Calculated properties

HSE06 predicts that a N–H defect pair (N_{O}–H_{i}) in B4 zinc oxide (charge +1, spin 1/2, about Cs symmetry, nucleus: Zn with 3 O at 1.89 to 1.91 Å, 1 H at 2.17 Å and 1 N at 2.30 Å, 2.3 Å from the atom with the most spin) (remark: the isotropic part lacks core polarization) has an a_iso(⁶⁷Zn) of -38.5 MHz and a ⁶⁷Zn dipolar hyperfine coupling T (A∥ = a_iso + 2T) of 6.32 MHz. DD-PBE0 on HSE06 geometries gives an Al–vacancy defect pair (Al_{Ga}–Va_{Zn}) in IGZO [P2/m] (Ga and Zn ordered in rows, charge -1, spin 1/2, about C1 symmetry, nucleus: Zn with 4 O at 1.97 to 1.99 Å, 1.99 Å from the atom with the most spin) (remark: this charge is never the stable one; the isotropic part lacks core polarization) an a_iso(⁶⁷Zn) of -15.8 MHz and a ⁶⁷Zn dipolar hyperfine coupling T (A∥ = a_iso + 2T) of -1.17 MHz.